Calculated properties

* bare α-quartz SiO2(0001), closed by siloxane bridges, etch step (*O)SiF3 + H2O(g) → *OH + SiF3(OH)(g) (H2O breaking the last Si-O back bond; once the site has reacted with 3 HF), 1.44 nm² cell: HSE06-D3(BJ)//r2SCAN+rVV10 (remark: not checked against measurements) reactant adsorption energy (negative if bound) -0.57 eV, ΔE (separated reactants → separated products) 0.19 eV, reaction energy from separated reactants to separated products at the most favorable site found 0.09 eV, relative energy of the adsorbed product state (separated reactants = 0) -0.44 eV, desorption energy E$_{des}$ of the volatile product 0.64 eV